DFT-r2SCAN predicts that low-density a-InGaZnO4 (5.53 g/cm³) with interstitial O (at a site where it rests at charge 0 as a peroxide ion, with O bonded to Zn at 2.00 Å, Ga at 2.05 Å, In at 2.38 Å, and O bonded to Zn at 1.97 Å, Zn at 2.11 Å) (remark: a learned potential made the glass; not checked against measurements, and a related check on crystals missed; the RPA puts such levels lower in energy; one site in one model; includes a lasting rearrangement of the glass) has a transition level ε(0/2-) measured down from the CBM of 0.89 eV.